First-principles data

| Compound | Symmetry | Case | Method | Remark | Formation enthalpy [eV/atom] | experiment |
|---|---|---|---|---|---|---|
| MnPt3Ni4 | P4/mmm | - | HSE06 | not the ground state; doubtful: it includes the strain energy of another functional's geometry | -0.3 | - |
| monoclinic AuInSn | C2/m | - | HSE06 | doubtful: it includes the strain energy of another functional's geometry | -0.1 | - |
| HfZr7B4N4 | Cm | - | HSE06 | doubtful: it includes the strain energy of another functional's geometry | -1.4 | - |
| monoclinic Lu₂OS₂ | P2₁/c | - | PBEsol | - | -2.6 | - |
| tetragonal Pd₃FePt₄ | P4/mmm | - | OFR2 | doubtful: it includes the strain energy of another functional's geometry | -0.1 | - |
| tetragonal MoPt₅ | P4/mmm | - | r2SCAN | - | -0.2 | - |
| orthorhombic HgBe₃S₃Se | Pmm2 | - | HSE06 | - | -0.8 | - |
| tetragonal Cu₅Sn₄ | I4/mmm | - | PET-MAD-S 1.6 (machine-learned potential) | - | 0.2 | - |
| monoclinic ordered W₀.₂Mo₀.₈ | C2/m | - | MACE-MPA-0 (machine-learned potential) | - | 0.0 | - |
| hexagonal Ni₃PdInBi | P6̄m2 | - | PBEsol | - | 0.1 | - |
| hexagonal TiCr₂AlC₂ | P6₃/mmc | - | PBEsol | - | -0.5 | - |
| orthorhombic RbAg₃F₆ | Cmmm | - | WC | doubtful: it includes the strain energy of another functional's geometry | -1.5 | - |
| trigonal CdBe₇S₅Se₃ | P3m1 | - | HSE06 | doubtful: it includes the strain energy of another functional's geometry | -1.0 | - |
| rhombohedral Ir₃Se₄ | R3̄m | - | TM | doubtful: it includes the strain energy of another functional's geometry | 0.0 | - |
| Ti2V3Mo | R-3m | - | HSE06 | - | 0.0 | - |
| rhombohedral TaZrCN | R3̄m | - | r2SCAN | - | -1.3 | - |
| orthorhombic PbB₂O₄ | Cccm | - | LDA | - | -2.3 | PbB2O4 (phase not stated): formation enthalpy = -372 kcal/mol (298 K) |
| monoclinic Bi₂S₃O₁₀ | C2/c | - | HSE06 | doubtful: it includes the strain energy of another functional's geometry | -1.3 | - |
| hexagonal PtPd₅ | P6̄2m | - | MACE-MPA-0 (machine-learned potential) | - | 0.0 | - |
| trigonal Ca₂YO₃ | P3̄m1 | - | r2SCAN | - | -3.1 | - |
| orthorhombic K₂TlBr₃ | Immm | - | vdW-DF2 | - | -1.9 | - |
| hexagonal HfNb₆P₄ | P6̄m2 | - | LDA | doubtful: it includes the strain energy of another functional's geometry | -0.9 | - |
| tetragonal Rh₆MnCuGa₈ | I4/mmm | - | N12 | doubtful: it includes the strain energy of another functional's geometry | -0.7 | - |
| hexagonal ordered Hf₀.₅Zr₀.₅N | P6̄m2 | initial space group P6̄m2 | PET-MAD-S 1.6 (machine-learned potential) | - | -2.0 | - |
| rhombohedral Ti₂Al₃Ir₃ | R3̄m | - | PET-OMat-S (machine-learned potential) | - | -0.7 | - |
| rhombohedral La₂OSeF₂ | R3̄m | - | PBEsol | - | -3.5 | - |
| Sc4Si5Ge3 | Cm | - | revTPSS | doubtful: it includes the strain energy of another functional's geometry | -0.6 | - |
| orthorhombic Hf₂TiNi₄Ge₄ | Immm | - | AM05 | doubtful: it includes the strain energy of another functional's geometry | -0.7 | - |
| tetragonal Pd₃Ni₃GeSi₅ | P4mm | - | LDA | doubtful: it includes the strain energy of another functional's geometry | -0.5 | - |
| tetragonal ScZrBi | P4/nmm | - | PBEsol | - | -0.6 | - |
| orthorhombic Y₄SiPTeSe | Imma | C2/m-type order, 100% pairs of dissimilar atoms | HSE06 | doubtful: it includes the strain energy of another functional's geometry | -1.6 | - |
| tetragonal Nb₂Ni | P4/nmm | - | r2SCAN+rVV10 | - | -0.1 | - |